First-principles data

At the DFT-PBEsol level, Fe3Pt in Pmmn (remark: doubtful) shows a ΔH_f of -0.04 eV/atom.